BaPd₂Sb₂ (I4/mmm, No. 139), neutral Sb monovacancy / r2SCAN meta-GGA / change of the net moment by a vacancy: 0.00 μB
ZrTi2S (Cmcm), (131) surface / r2SCAN meta-GGA / work function: 3.48 eV
SrMg₂O₃ (Immm, No. 71), neutral O monovacancy / r2SCAN meta-GGA / change of the net moment by a vacancy: 0.00 μB
Zn₄SeS₃ (R3m, No. 160) / r2SCAN+rVV10 / density: 4.51 g/cm³ / energy above competing phases: 9 meV/atom / cohesive energy: 3.26 eV/atom
Bi₂TiO₅ (Cmc2₁, No. 36), (3 1 0) slab / GGA-PBEsol / ionization potential: 6.74 eV
EuIn2 (P63/mmc), (10-13) surface / r2SCAN meta-GGA / surface energy: 0.83 J/m2
Y₁₅GaZr₁₆O₅₆ (R-3m, No. 166) / r2SCAN meta-GGA / density: 5.42 g/cm³ / energy above competing phases: 85 meV/atom / cohesive energy: 7.26 eV/atom
NdMn12 (I-4m2) / r2SCAN meta-GGA (remark: 4f moments left out; the magnetic order is undecided) / magnetic moment: 0.00 μB/atom